tetragonal BaAg2GeS4 in I-42m, #121
functional: HSE06
calculated E_g (direct): 2.23 eV
density: 4.81 g/cc
formation energy with respect to competing phases: -44 meV per atom
measured: density = 4.898 g/cm³ (tetragonal, calculated from X-ray cell)

orthorhombic K2SrHgSbAs in Pmc21, #26
functional: r2SCAN
calculated E_g (direct): 0.36 eV

trigonal Ge3TeSe2 in P3m1, #156
functional: HSE06
calculated E_g (direct): 0.83 eV

rhombohedral PbSnTe2 in R3m, #160
functional: HSE06
calculated E_g (direct): 0.83 eV

rhombohedral NiGeO3 in R-3, #148
functional: HSE06
calculated E_g (direct): 4.85 eV

tetragonal ZnGa2SnN4 in I-42m, #121
functional: HSE06
calculated E_g (direct): 1.90 eV
calculated band gap including spin-orbit coupling: 1.90 eV

rhombohedral Be2SeS in R3m, #160
functional: HSE06
calculated E_g (direct): 4.75 eV
density: 3.42 g/cc

trigonal Sr9Y2O12 in P-3m1, #164
functional: HSE06
calculated E_g (direct): 4.91 eV

BiCuS2 in Pnma
functional: HSE06
calculated E_g (direct): 1.49 eV
measured: band gap = 1.65 eV

Cs2La2(SeO3)(TeO3)I4 in Pm
functional: HSE06
calculated E_g (direct): 4.43 eV
calculated band gap including spin-orbit coupling: 4.09 eV
density: 4.22 g/cc
formation energy with respect to competing phases: 19 meV per atom

orthorhombic trifluorosulfonium tetrafluoroborate in I222, #23
functional: HSE06
calculated E_g (direct): 7.94 eV

cubic Ag3TaTe4 in P-43m, #215
functional: HSE06
calculated E_g (direct): 2.32 eV
calculated band gap including spin-orbit coupling: 1.80 eV

cubic CdZn3Te4 in P-43m, #215
functional: HSEsol
calculated E_g (direct): 1.96 eV
calculated band gap including spin-orbit coupling: 1.65 eV
density: 5.78 g/cc
formation energy with respect to competing phases: 9 meV per atom

orthorhombic difluorochloronium tetrafluoroborate in Amm2, #38
functional: HSE06
calculated E_g (direct): 5.33 eV

tetragonal AgThNSe in P4/nmm, #129
functional: HSE06
calculated E_g (direct): 1.68 eV
calculated band gap including spin-orbit coupling: 1.51 eV
density: 9.03 g/cc
formation energy with respect to competing phases: -15 meV per atom

monoclinic BaTiOF4 in C2/c, #15
functional: r²SCANh
calculated E_g (direct): 4.74 eV
calculated band gap including spin-orbit coupling: 4.70 eV
density: 4.51 g/cc
formation energy with respect to competing phases: 66 meV per atom

tetragonal Ge2Si in P42/ncm, #138
functional: r²SCANh
calculated E_g (direct): 2.13 eV
calculated band gap including spin-orbit coupling: 1.33 eV
density: 4.28 g/cc
formation energy with respect to competing phases: 51 meV per atom

rhombohedral Ga2Al2C3 in R-3m, #166
functional: HSE06
calculated E_g (direct): 2.78 eV
density: 4.57 g/cc
formation energy with respect to competing phases: 259 meV per atom

tetragonal KIn2O3 in I4/mmm, #139
functional: HSE06
calculated E_g (direct): 2.34 eV
calculated band gap including spin-orbit coupling: 2.32 eV

PtSnO3 in R-3
functional: HSE06
calculated E_g (direct): 2.46 eV

orthorhombic Sr2HfO4 in Pbam, #55
functional: HSE06
calculated E_g (direct): 5.00 eV

monoclinic lanthanum beryllate in C2/c, #15
functional: HSE06
calculated E_g (direct): 5.70 eV
calculated band gap including spin-orbit coupling: 5.67 eV

Ge3SiO4Se4 in P-4
functional: HSE06
calculated E_g (direct): 2.91 eV

CsSmW2O8 in C2/c
functional: HSE06
remark: 4f levels left out
calculated E_g (direct): 5.10 eV
calculated band gap including spin-orbit coupling: 5.03 eV